At the DFT-PBEsol level, TiIrSi (space group Pnma) shows a V/N of 14 Å³ per atom.
According to DFT-PBEsol, Cu$_2$In (space group I4/mmm) has an electronic DOS in a window of about ±0.2 eV centered on the Fermi energy of 0.232 states/eV per atom, a Fermi velocity averaged over the Fermi surface of 11.80 10⁵ m/s and a structural energy difference relative to the P63/mmc form of -34.31 meV per atom.
At the DFT-PBEsol level, Sr$_3$SnGe$_5$P$_6$ (space group Cm) shows a V/N of 22 Å³ per atom.
At the DD-r2SCANH level, C$_{25}$H$_{23}$NSe (space group C2) shows a calculated direct gap E$_g$,dir of 3.735 eV.
At the DFT-PBEsol level, GaSb3S3Te3 (space group Pm) shows a calculated bandgap energy of 0.0 eV.
According to DFT-HSE06, LaYSbAs (space group R3m) has a second-order elastic constant C$_{33}$ of 108.1 GPa, a second-order elastic constant C$_{44}$ of 55.29 GPa, a Voigt-Reuss-Hill Poisson ratio ν$_{VRH}$ of 0.242, a longitudinal wave speed c$_L$ in a polycrystal of 4.513 km s⁻¹, a polycrystalline transverse sound velocity of 2.633 km s⁻¹ and a θ$_D$ from elastic constants of 281.4 K.
At the PET-OMat-S (machine-learned potential) level, MgCoIr$_2$B (space group P4/mmm) shows a Hill-averaged shear modulus G$_H$ of 100.1 GPa, an E$_{Hill}$ of 252.8 GPa, a second-order elastic constant C$_{11}$ of 451.1 GPa, a second-order elastic constant C$_{12}$ of 90.59 GPa, a second-order elastic constant C$_{13}$ of 65.04 GPa and a second-order elastic constant C$_{33}$ of 293.8 GPa.
According to r2SCAN+rVV10, NbPt$_2$Se$_4$Te$_2$ (space group Cm) (-1% uniaxial deformation along [010]) has a maximum first-shell bond length around selenium of 2.660 Å and an average Poisson strain of 0.438 %.
According to MACE-MPA-0 (machine-learned potential), Ir$_7$Ge$_3$Si (space group P$\bar{6}$m2) has an E$_{form}$ of -0.1 eV per atom.
According to DFT-HSE06, Mg$_2$Zn$_2$TeS$_3$ (space group Cm) has an average nearest-neighbor distance at the 4-coordinate Mg site of 2.503 Å.
According to MS2, CdZn$_4$Se$_5$ (space group I$\bar{4}$m2) has an electron band mass of 0.11 m0.
At the DFT (LDA) level, C$_8$H$_{20}$Cu$_2$I$_2$N$_4$S$_4$ (space group P$\bar{1}$) (under an applied pressure of 2 GPa) (remark: doubtful) shows a hole effective mass m$_h$* harmonically averaged over directions of 4.677 m0.
At the PET-MAD-S 1.6 (machine-learned potential) level, intermetallic MgHfRh4Zn2 (space group P4/mmm) shows a wavenumber of the lowest-lying optical phonon at the Brillouin zone centre (negative if imaginary) of 97.41 cm-1.
According to DFT-r2SCAN, Zn$_2$Hg$_2$SSe$_3$ (space group R3m) (with the lattice vectors of Cd$_2$Hg$_2$SSe$_3$) has a mean nearest-neighbour distance of 2.572 Å and an average nearest-neighbor distance at the 4-coordinate Zn site of 2.565 Å.
At the BEEF-vdW level, In3Se4 (space group R-3m) (at 1 GPa) shows a V/N of 26 Å³ per atom.
According to DFT-HSE06, Cu2CdIn2Se5 (space group Cm) has an electron band mass of 0.08 m0.
According to rev-vdW-DF2, Sn$_3$WTe$_2$S$_2$Se$_4$ (space group Pm) has a V/N of 26 Å³ per atom.
At the PET-OMAD-S (machine-learned potential) level, Pb4SSe2Te (space group F222) (+3% biaxial strain in the (110) plane, other dimensions held) shows an E(ε) − E(0) of 16.68 meV per atom and a mean in-plane stress σ$_∥$ (positive = tensile) of 2.861 GPa.
According to MS-PBEl, GaSn (space group P$\bar{6}$m2) has an E$_{form}$ of 0.1 eV per atom.
At the DFT-HSE06 level, Y$_4$CGe$_2$ (space group I4/mmm) shows an electronic DOS in a window of about ±0.2 eV centered on the Fermi energy of 0.070 states/eV per atom.
According to HSE03, TaMoCr$_2$C$_2$ (space group Pm) has a calculated bandgap energy of 0.0 eV.
According to DFT-r2SCAN, FeCo$_2$Ru$_5$ (space group Cmmm) (remark: not the ground state) has a net spin moment of 0.6 Bohr magnetons per atom.
According to TM, Ta$_3$Co$_5$ (space group Cmmm) (-1.2% uniaxial deformation along [010]) has a calculated bandgap energy of 0.0 eV.
According to r2SCAN+D3(BJ), ZrMo2S8 (space group P-3m1) has a calculated direct gap E$_g$,dir of 0.811 eV.
According to PET-OMat-S (machine-learned potential), Ti4VN4 (space group I4/m) has an E$_{form}$ of -1.6 eV per atom.
According to optPBE-vdW, Mn$_4$CoGa (space group C2/m) (remark: doubtful) has an electronic DOS in a window of about ±0.2 eV centered on the Fermi energy of 0.880 states/eV per atom, a DOS spin polarization near E$_F$ of -7.01 % and a largest local magnetic moment (spin contribution) of 2.040 Bohr magnetons.
According to DFT-r2SCAN, SrAuSn3 (space group I4mm) has a V/N of 28 Å³ per atom.
According to DFT-PBEsol, CaCdNb$_4$O$_{12}$ (space group C2/m) (-0.5% uniaxial deformation along [010]) has an E(ε) − E(0) of 0.203 meV per atom and a σ (uniaxial, tension positive) of -0.886 GPa.
At the DFT-PBEsol level, Mo$_6$Al$_2$C (space group I4/mmm) shows a V/N of 14 Å³ per atom.
According to DFT-r2SCAN, CdHgZn$_2$S$_4$ (space group Ama2) has an electron band mass of 0.15 m0.
According to DFT-PBEsol, CoRh$_3$As$_4$P$_4$ (space group P1) has a calculated direct gap E$_g$,dir of 0.409 eV.
At the DFT-HSE06 level, TiInBr6 (space group R-3) shows a calculated bandgap energy of 0.0 eV.